Calculated properties

a single Mo adatom on one layer of pseudomorphic Pd on Cu(111) was studied in GGA-PBEsol (remark: the same calculation in r2SCAN+rVV10 missed its lab check on metal adatoms; a lower site may have been missed; the adatom is metastable, as it's lower once it enters or rearranges the surface; the adatom is partly embedded, or the surface buckles under it; functionals disagree on its spin; the added element's arrangement is assumed), where its adsorption energy from the free atom (negative if bound) equals -3.719 eV.